DFT results

Within SCAN, ordered MgSn0.5Ge0.5O3 (No. 12) (1 + 1 superlattice) (remark: doubtful) is found to have a hole eff. mass (directional harmonic avg.) of 1.909 m_e.
Within r²SCAN+SOC, EuSiZn (No. 194) is found to have a net magnetization of 2.3 μB per atom.
Within EAM (force field), Co4FePd3 (No. 139) is found to have an arithmetic mean of the Voigt and Reuss shear moduli of 57.34 GPa, an E_Hill of 155.4 GPa, an elastic stiffness coefficient c11 of 227.8 GPa, an elastic stiffness coefficient c12 of 155.8 GPa, an elastic stiffness coefficient c13 of 161.1 GPa and an elastic stiffness coefficient c33 of 203.3 GPa.
Within rSCAN, SrZrAs2 (P63/mmc) (remark: doubtful: it includes the strain energy of another functional's geometry) is found to have a formation enthalpy of -1.4 eV atom⁻¹.